First-principles data

Within DFT-PBE, a SnMn<sub>3</sub>(0001) slab (#194) (thickness t = 4.3 Å) is found to have a mean NN distance of 2.645 Å, an extent of the slab's atomic coordinates along the surface normal of 2.970 Å and a closest atom–atom distance of 2.606 Å.
Within DFT-PBE, a (001) slab of zirconium disilicide (≈9 Å thick, Zr → Ti substitution at the outermost Zr sites) is found to have a mean NN distance of 2.514 Å, a distance between the outermost atomic planes of 7.636 Å and a nearest-neighbour separation between a substitutional atom and the host film of 2.567 Å.